DFT results

| formula | symmetry | method | current spin polarization (I_maj − I_min)/(I_maj + I_min) [%] | RMS Fermi velocity v_F,rms [10⁵ m/s] | lowest Drude plasma frequency in any crystal direction [eV] | ρλ [10⁻¹⁶ Ω m²] | product of bulk resistivity and mean free path along the most favourable axis [10⁻¹⁶ Ω m²] | largest principal plasma frequency [eV] |
|---|---|---|---|---|---|---|---|---|
| trigonal Na₂CoTe₂F | P3̄m1 | r2SCAN+rVV10 | 0.0 | 2.15 | 0.02 | 96.1 | 64.1 | 1.33 |